First-principles data

formula	symmetry	case	method	remark	result
B2FeMn	-	slab cut parallel to the (100) plane, approximately 7 Å thick, indexed in the ordered unit cell, with V on the outermost Fe sites	PBEsol	-	magnetization M 0.8 μB per atom
RuNiSi2	P21	neutral Ru vacancy, 32-atom cell	PBE	-	theoretical ε(lowest unoccupied) − ε(highest occupied) 0.000 eV
CoNi3B2	Fmm2	-	PBE	-	lattice constant a 4.236 Å; length of lattice vector b 7.038 Å; unit-cell parameter c 7.043 Å; ρ 8.119 g/cm^3; average nearest-neighbor distance ⟨d_NN⟩ 2.124 Å; shortest interatomic distance d_min 2.118 Å
C54 Ge2Ti(010) surface	-	slab thickness = 10.8 Å	r2SCAN	-	work function 4.7 eV
Ni3Al4	C2/m	(110) surface, 10.8 Å film	rev-vdW-DF2	doubtful: it includes the strain energy of another functional's geometry	surface formation energy 1.7 J/m^2
Ag2La	Imma, orthorhombic	-	SevenNet-0 (machine-learned potential)	-	volume 25 Å^3/atom
MnZnS2	-	(110) film, about 7 Å thick ({100} on the underlying cubic axes), with Mg for the outermost Mn	r2SCAN	doubtful	work function 3.9 eV
scotlandite (O3PbS)	-	-	r2SCAN	-	shortest interatomic distance d_min 1.530 Å